- Ba₃P₂SZn(110) [P4/mmm], 9.9 Å thick: SevenNet-0 (machine-learned potential) surface energy per unit area 0.27 J m-2
- BaO₆SnSrTi [Pmmm]: DFT-PBEsol E_form -2.77 eV per atom
- Br₂H₈N₄Zn [C2/m]: PBE0@PBE computed widest band gap in the vicinity of the Fermi level 6.524 eV, computed energy gap between occupied and unoccupied states 6.524 eV
- In4Te3 [R-3m], As substituting for In (next to 6 Te), 1 in 16: DFT-r2SCAN substitution energy 1.11 eV
- PbSb₂Te₄ [R3̄m]: DFT-r2SCAN (remark: doubtful: it includes the strain energy of another functional's geometry) E_form -0.23 eV per atom
- AgInSn(010) [Amm2], 3.5 Å thick: DFT-r2SCAN (remark: doubtful: it includes the strain energy of another functional's geometry) surface energy per unit area 0.50 J m-2
- AlB2-type B₂Y, Bᵢ⁰, 36-atom supercell at -1% (0001) epitaxial strain: DFT-PBE DOS within ~0.4 eV of E_F 0.312 states/eV per atom
- HfO₈TiZr₂ [I4̄], Cuᵢ⁰, 24-atom simulation cell, with respect to the elemental phases: DFT-PBEsol (remark: doubtful: it includes the strain energy of another functional's geometry) formation energy 4.08 eV
- NiMg [Pm-3m], (110) surface, 12.8 Å film: DFT-PBEsol computed E_g 0.00 eV
- NiSi₄Ti [R3̄m], V_Ni⁰, 24-atom simulation cell, with respect to the elemental phases: DFT-PBE formation energy 1.81 eV
- C₃GeSi₄ [P4̄3m], Si_C⁰, 64-atom simulation cell: DFT-r2SCAN DOS within ~0.4 eV of E_F 0.087 states/eV per atom
- O₄Sc₂Zn [Fd3̄m]: DFT-PBE m_e* 0.43 mₑ